Calculated properties

Ge–Ge oxidation in GeH(GeH3)(OH)–GeH3 (Ge cluster model) by HO2⁻(aq), oxidation in a single elementary step, 1 molar etchant, 3 more waters included explicitly by r²SCAN-D4/SMD//B3LYP-D4 (remark: this method missed its lab check; ωB97M-V's barriers for Ge and SiGe are far above those from measured etch rates) → Gibbs energy of activation at 25 °C taken as the largest increase from the reactants or any preceding minimum 40.8 kJ mol⁻¹, log10 of the reaction rate per bond in 1/s from the Eyring equation at 25 °C with 1 M etchant 5.6
bcc-W(110)/C/bcc-W(110) with an interfacial C areal density of 3.5 nm⁻², stack order bottom → top, close-packed rows ∥ by RPBE (remark: the same calculation in r2SCAN missed its lab check; an idealized interface) → work of separation W_sep at the weakest plane 5.29 J/m^2
gaseous MoO2(OiPr)⁻, singlet, anion of: isopropoxodioxomolybdenum by ωB97X-D3(BJ) → shortest center-to-ligand Mo-O distance 1.715 Å, longest centre–ligand distance r_max(Mo–O) 1.913 Å, O-Mo-O bond angle (min.) 118 degrees, largest ∠O–Mo–O 122 degrees
bare Cu(111) slab, bis(ethylcyclopentadienyl)ruthenium adsorbed on a full inhibitor layer of ethanethiol (bound by EtSH → C2H5S* + ½ H2; 6.1 per nm²), supercell area of 1.48 nm² by rev-vdW-DF2//r²SCAN+rVV10 (remark: not checked against measurements) → E_ads of the molecule (negative = bound) -0.39 eV
C interstitial at the asymmetric 70° (10 -6 -4 1)/(8 -6 -2 -9) grain boundary in hcp Ru, site no. 3 of 94 in order of increasing energy from a machine-learning potential, 0.99 solutes per nm² by RPBE (remark: not checked against measurements) → E_seg relative to the most stable site in bulk Ru (negative if bound) -1.36 eV
zinc-blende SiGe, B_i defect, an ordered alloy, charge 0, spin 1/2, about Cs symmetry, nucleus: B with 2 Si at 1.95 to 1.96 Å and 1 Ge at 1.98 Å, part of the defect, 1.98 Å from the atom with the most spin by PBEsol on HSE06 geometries (remark: this charge is never the stable one) → CQ(¹¹B) 4.05 MHz, local spin population from Voronoi analysis 0.015 electrons
gaseous Zn(SH)⁺, singlet, cation of: (sulfanyl)zinc by ωB97X-D3(BJ) → interatomic distance d(Zn-S) 2.138 Å
cubic MgO in Fm-3m, H_i-B_Mg complex, charge state +2 by r2SCAN → average partial charge from Bader analysis of 2 magnesium atoms 3.2 Å away from the defect center 1.66 e, Bader effective charge of an individual O atom at a distance of 3.6 Å from the defect center -1.66 e
gas-phase DEA reaction AsOCl2 + e⁻ → AsCl2⁻ + O by CCSD(T)//ωB97X-D3(BJ) (remark: not checked against measurements; a ground state's spin is unsure) → thermodynamic threshold energy at 0 K 1.52 eV
adsorbed CH3 on bare Rh(111), molecularly adsorbed at 1.01 per nm² by vdW-DF2 (remark: the same calculation in r2SCAN+rVV10 missed its lab check) → Ead (negative values indicate attraction to the surface) -1.65 eV
ordinary Zn–O bond in the vicinity of the interface of amorphous Al2O3 on amorphous InGa3Zn2O8, 0.5 Å into the amorphous InGa3Zn2O8 from interface 2, total charge 0, reaction: Zn-O + H2 → Zn-H + H-O by HSE06 (remark: one path at one site in one model; the H2 is bound to the site; not checked against measurements) → reverse activation energy 0.25 eV
clean monoclinic ZrO2(-111), ordered monolayer of the phosphonic acid C18H39O3P (R-PO(OH)2 → RPO3H* + H*, R = octadecyl, H* on a surface anion), molecular coverage 2.25 nm⁻², 1 per periodic cell by r²SCAN+rVV10 on rev-vdW-DF2 geometries (remark: this kind of calculation missed its lab check; such changes were mostly too negative; protons moved, so the layer isn't quite the equation's product) → work function change upon coating (vacuum level shift, no band bending) -1.02 eV
α-cristobalite SiO2(101) with 4.9 single Si-OH groups per nm², etch step (*O)3Si(OH) + HCl(g) + H2O(g) → (*O)3SiCl + H2O(g) + H2O(g) (HCl replacing OH, with H2O as the proton's relay), cell area 1.63 nm² by HSE06-D3(BJ)//r²SCAN+rVV10 (remark: r2SCAN+rVV10 missed its lab check on barriers; a higher saddle may lie on the way; the saddle covers only a later part of the step) → forward activation barrier starting from the adsorbed reactant 1.40 eV, saddle-point energy relative to the separated reactants 0.05 eV, maximum energy climb along the path through desorption, from any state to a later one 1.46 eV
dissociation of adsorbed SiH3OC(CH3)(CHC(CH3)(O)) into acac* and SiH3* on Ir(111), acac: acetylacetonate by RPBE//rev-vdW-DF2 (remark: not checked against measurements; a lower, chelated state may have been missed) → reaction energy with each species adsorbed separately -0.64 eV
gaseous [AlBr3]2 by PBE0-D3(BJ) → shortest center-to-ligand Al-Br distance 2.235 Å, maximum Al-Br distance between the central atom and its ligands 2.429 Å, IAO charge on the central Al 0.72 e, Bader charge of the central Al atom 2.34 e, distance between the two central atoms 3.317 Å
gas-phase dissociative electron attachment e⁻ + ZnCl(NMe2) → Zn(NMe2) + Cl⁻ by ωB97M-V//ωB97X-D3(BJ) (remark: not checked against measurements) → thermodynamic threshold energy at 0 K 1.03 eV
gaseous SiI(NMe2), name: (dimethylamido)iodosilicon by ωB97M-V//ωB97X-D3(BJ) (remark: not checked against measurements) → IP_vert 8.60 eV, ionization energy (adiabatic) 8.30 eV, vertical electron affinity (VEA) 0.06 eV, EA (adiabatic) 0.62 eV, VDE (anion) 1.37 eV
SiH3SiH2 adsorbed on the (10-12) facet of NbSi2 with Si as the terminating layer by rev-vdW-DF2 (remark: this method missed its lab check; some starts fell apart, so it may be short-lived) → formation energy referenced to gas-phase SiH4 and H2 -1.43 eV
zinc-blende CdS, Ru_i defect by r²SCAN with HSE06 band edges (remark: a lower state may be missing; less sure for a partly filled d or f shell) → (2+/1+) thermodynamic transition level above the valence band edge 0.99 eV, (2+/1+) thermodynamic transition level below the conduction band edge 1.11 eV, (1+/0) thermodynamic transition level above the valence band edge 1.88 eV, (1+/0) thermodynamic transition level below the conduction band edge 0.23 eV
a-HfO2 (6.7 OH/nm²), N atom (in C8H25HfN4; bonded to 2 C and Hf; one of 2 alike) of reacted Hf(NMe2)4 (turned into C8H25HfN4 (with H from the slab, on Hf and O)), adsorbed at a surface density of 0.84 × 10¹⁴ per cm² by r²SCAN on r²SCAN+rVV10 geometries (remark: one small patch, and a learned potential made the glass; other products may be lower) → N Bader charge (ground state) -1.31 e, final-state partial charge on N from Bader analysis, including the charge of the core hole -1.20 e, ΔN_Bader of the adsorbate (core-hole state minus ground state, overestimates charge transfer) 0.13
reaction Ni(tmeda)* + O* → Ni(CH3N(CH3)CH2CHN(CH3)CH3)* + OH* on Ni(111), tmeda: tetramethylethylenediamine by optB88-vdW//rev-vdW-DF2 (remark: this method puts whole depositions too far uphill) → reaction energy with each species adsorbed separately 0.70 eV
amorphous indium gallium oxide with an atomic In:Ga ratio of 3:1, O atom (bonded to 4 In; 2.70 Å from the defect) at an O vacancy (charge +2; the missing O was bonded to 3 In; nearest metals In at 2.3 Å, In at 2.5 Å, In at 2.6 Å, In at 2.6 Å and Ga at 3.5 Å) by r2SCAN (remark: such values missed their lab check; a learned potential made the glass) → ¹⁷O quadrupole coupling constant (C_Q) 4.28 MHz, quadrupolar asymmetry parameter ηQ 0.38
gaseous ReCl, name: rhenium monochloride by CCSD(T)//ωB97X-D3(BJ) (remark: not checked against measurements) → VDE (anion) 1.90 eV
4H-SiC in P63mc, 4H polytype by r2SCAN → lattice parameter a 3.076 Å, unit cell dimension c 10.071 Å [experiment: a = 3.081, c = 10.085 Å (4H)]
breaking of the Al-O bond in a cluster model of Al2O3, Al(OH)2(H2O)-OAl(OH)2(H2O), on reaction with Cl⁻ in the aqueous phase, explicit solvation by 3 further H2O, 1 mol dm⁻³ etchant, mechanism in which the metal first coordinates the new ligand by B3LYP-D4/C-PCM (remark: this method missed its lab check; the metal has fewer neighbors than in many solids, so may react far more easily than its film; the metal may hold too few waters; ωB97M-V's barriers on metals are below measured ones; forms with a further bridge, which can be much lower, were left out) → rise in G at 25 °C evaluated between the same two points as the ωB97M-V barrier 54.9 kJ mol⁻¹
cubic RuSi in Pm-3m, free-standing 0.82 nm thick (110) film, 4-atomic-layer-thick film by RPBE on rescaled r²SCAN geometries (remark: not checked against measurements) → per-atom excess energy E_exc vs. bulk (0 K) 0.283 eV/atom, effective surface energy γ_eff at 0 K (excess energy per nominal area) 1.47 J/m^2
amorphous InGaZnO_x (In/Ga/Zn molar ratio 5/1/3), Zn atom (bonded to 4 O; 3.51 Å from the defect) at an O vacancy holding one H (charge -1; as H on metal; the missing O was bonded to 2 In, 1 Ga and 1 Zn; nearest metals In at 1.8 Å, In at 1.9 Å, In at 2.7 Å, In at 3.3 Å and Ga at 3.6 Å) by r2SCAN (remark: not checked against measurements; a learned potential made the glass; it may ionize in a larger cell; metals trap two of the electrons, and in HSE06 such forms are almost never as stable as charge +1; without the cell's charged background, about 0.2 eV higher per unit of positive charge; with the core hole its sign may differ) → Zn 1s binding energy shift in the initial-state approximation, relative to the Zn mean in the pristine film 0.14 eV, initial-state Zn 1s core-level binding energy shift relative to the same atom in the defect-free structure 0.05 eV
(411) twin boundary in θ-CuAl2 by LAK + Landauer transport (remark: the same calculation in r2SCAN missed its lab check on pure metals' clean boundaries; may include another fault beside the boundary) → areal resistance 0.972 fΩ m², average probability of electron reflection 47.1 %, G/A (Landauer) 0.4846 ×10¹⁵ S/m²
interstitial O2 in amorphous Ga-Zn-O (Ga:Zn = 2:1), charge -2, as a peroxide ion, with O bonded to Zn at 1.96 Å, Zn at 2.08 Å, and O bonded to Zn at 2.03 Å, Zn at 2.06 Å, Zn at 2.20 Å by r2SCAN (remark: a learned potential made the glass) → d_O–O 1.486 Å, highest defect-mode frequency in the harmonic, fixed-host approximation 856 cm⁻¹, mean q_Bader of that O -0.71 e
gaseous RuMeF2⁺, quintet, cation of: difluoro(methyl)ruthenium by PBE0-D3(BJ)//ωB97X-D3(BJ) (remark: the singlet is spin-contaminated, so the true gap may differ much; a ground state's spin is unsure) → singlet–quintet electronic energy gap, E(singlet) − E(quintet) 0.53 eV
low-density a-InGaZnO4 model with ρ = 5.24 g·cm⁻³, O atom (bonded to 2 In and 2 Zn; 3.42 Å from the defect) at an O vacancy holding two H (charge +2; as one H on metal and a hydroxyl; the missing O was bonded to 1 In, 1 Ga and 1 Zn; nearest metals Ga at 1.6 Å, Zn at 2.0 Å, Zn at 3.0 Å, In at 3.0 Å and In at 3.6 Å) by r2SCAN (remark: not checked against measurements; a learned potential made the glass; without the cell's charged background, about 0.2 eV higher per unit of positive charge; with the core hole its sign may differ) → O 1s binding energy shift in the initial-state approximation, relative to the O mean in the pristine film -0.01 eV, initial-state O 1s core-level binding energy shift relative to the same atom in the defect-free structure 0.04 eV
adsorbate-free CoSi2(111) cut to expose an intact Si-Co-Si sandwich layer, Se atom (bonded to 2 H, and to Co of the surface) of intact adsorbed H2Se, adsorbed at a surface density of 0.91 × 10¹⁴ per cm² by RPBE ΔSCF on r²SCAN+rVV10 geometries (remark: not checked against measurements; at best metastable, as a reacted form is lower) → Se 3d5/2 BE shift from Se with 2 bonded H neighbors in H2Se vapor (WF of the adsorbate-free surface added) -1.29 eV